DFT results

a free-standing (010) film of 2 cation layers cut from non-polar orthorhombic (Pbcn) Hf0.5Zr0.5O2, indexed on a 4.9 × 5.7 × 5.2 Å cell, Hf and Zr in alternate planes, bare by r²SCAN+rVV10 (remark: not checked against measurements; it may have no barrier to the lower form; only metastable; the k-mesh can miss a band edge) → ionisation energy (face with the higher vacuum level) 5.35 eV, ionisation energy (face with the lower vacuum level) 5.07 eV, electron affinity (face with the higher vacuum level) 1.66 eV, electron affinity (face with the lower vacuum level) 1.38 eV, theoretical band gap (counting any surface states) 3.69 eV